DFT results

Formula  Space group  Case  Method  Remark  Result
Re (rhenium)  P6_3/mmc  in tension along [10-10], other stresses relaxed  DFT (PBEsol)  in r2SCAN the structure is unstable, or nearly so, even before it's strained  true tensile stress (at 15% tensile strain) 42.6 GPa; true tensile stress (at 17.5% tensile strain) 45.9 GPa; true tensile stress (at 20% tensile strain) 47.9 GPa; true tensile stress (at 22.5% tensile strain) 48.5 GPa; true tensile stress (at 25% tensile strain) 48.2 GPa; true tensile stress (at 27.5% tensile strain) 46.2 GPa
Si(111), with one H on each top Si atom  -  etch step (*Si)GeHCl2 + H(g) → *Si• + GeH2Cl2(g) (H• breaking the last Ge-Si back bond, from the Ge side), 1.15 nm² cell  r2SCAN+rVV10  -  change in the cell's outward dipole (after the step, with any gaseous product gone, from the surface before the step) 0.31 e Å
HCOOH on PF3/Mo(110) at a precoverage of 3.6 PF3/nm²  -  1.12 nm² cell  r2SCAN+rVV10//rev-vdW-DF2  the same calculation in rev-vdW-DF2 missed its lab check on clean surfaces  adsorption energy (negative if bound) -2.09 eV; change in adsorption energy from the clean surface (positive if weaker) -0.15 eV
α-cristobalite SiO2(101) surface with 4.9 single silanol groups/nm²  -  reaction O-In(acac)2* + H2O → O-In(OH)(acac)* + Hacac (co-reactant's ligand exchange; following O-H* + In(acac)3 → O-In(acac)2* + Hacac; the grafted In is bonded to one O and one OH of the surface), 1.63 nm² cell  RPBE//r2SCAN+rVV10  not checked against measurements  adsorption energy before reaction (negative if bound) -0.31 eV; reaction energy (from the separated reactants to the separated products) 0.31 eV; reaction energy (from the separated reactants to the separated products, at the best site found) 0.04 eV; reaction energy (from the separated reactants to the adsorbed products, before desorption) 0.24 eV; desorption energy of the gaseous product 0.07 eV
the reaction CH3CHCHCH2* → CH2CHCHCH2* + H* on Rh(100)  -  -  optB88-vdW//rev-vdW-DF2  not checked against measurements  reaction energy (each species adsorbed separately) -0.37 eV
zinc blende boron nitride  -  B on the N site (B_N), net spin 0 μB at charge +4 and 1 μB at charge +3  hybrid DFT (HSE06)  one charge is never the lowest (negative U); an unsure charge correction; such values missed their lab check  emission width at 0 K (electron capture at charge +4) 0.64 eV
amorphous InGaZnO4 of low density (5.24 g/cm³)  -  Ga atom (bonded to 4 O; 2.53 Å from the defect) at an O vacancy (charge +2; the missing O was bonded to 1 In, 1 Ga and 1 Zn; nearest metals Zn at 1.8 Å, In at 2.3 Å, Ga at 2.5 Å, Ga at 3.5 Å and In at 4.0 Å)  DFT (r2SCAN)  not checked against measurements; a learned potential made the glass; includes a lasting rearrangement of the glass; without the cell's charged background, about 0.2 eV higher per unit of positive charge; with the core hole its sign may differ  initial-state Ga 1s binding-energy shift (relative to its element's mean in the defect-free film) 0.45 eV; initial-state Ga 1s binding-energy shift (relative to the same atom without the defect) 0.24 eV
In-Zn-O in the amorphous phase (In:Zn at. ratio 1:2)  -  Zn atom (bonded to 5 O at 1.90 to 2.44 Å), defect-free, quenched sample 7  LAK on r2SCAN geometries  such values missed their lab check; a learned potential made the glass  quadrupole coupling C_Q of ⁶⁷Zn -14.7 MHz